Computed values

At the harmonic transition-state theory on rev-vdW-DF2 level, the reaction Zn(Me-amd)* → Zn* + Me-amd* on Ru(0001) (Me-amd: N,N'-dimethylacetamidinate) (remark: this method missed its lab check on barriers) shows a 200 °C forward rate constant, log10(k/s⁻¹) of 12.2, a 300 °C forward rate constant, log10(k/s⁻¹) of 12.3, a 400 °C forward rate constant, log10(k/s⁻¹) of 12.3 and a log10 of the reverse rate coefficient in s⁻¹ per surface site at 300 °C, for unit coverages of the reacting species of 8.1.